DFT results

Calculations on the tetragonal CdSn4Te5 (110) surface (I4) (13.9 Å thick) with HSE yield a VBM depth below vacuum of 4.51 eV.

With SevenNet-0 (machine-learned potential), we obtain for rhombohedral Ni3AgAl4 (R3m) a ΔEf of 0.04 eV/atom.

With r²SCAN, we obtain for monoclinic Hg6Zn3TeS5Se3 (Cm) (widely separated impurity pair) a theoretical widest DOS gap near the Fermi level EF of 0.232 eV and a theoretical highest occupied to lowest unoccupied eigenvalue gap of 0.232 eV.

Calculations on the orthorhombic ZrCoGa2 (001) surface (Cmcm) (9.5 Å thick) with r2SCAN+rVV10 yield a density of electronic states g(E) within roughly 0.2 eV on either side of the Fermi level of 0.463 states/eV per atom.